Computed values

| compound | case | method | remark | transition-state energy relative to the separated reactants [eV] |
|---|---|---|---|---|
| aminated monoclinic HfO2(001), with 3.8 bridging NH2 and 3.8 bridging OH per nm² | reaction N-H* + Hf(NMe2)4 → N-Hf(NMe2)3* + HNMe2 (Hf(NMe2)4 = tetrakis(dimethylamido)hafnium), 1.06 nm² cell | ωB97M-V//r2SCAN+rVV10 | r2SCAN+rVV10 missed its lab check on barriers; the slab has a lower form | -1.06 |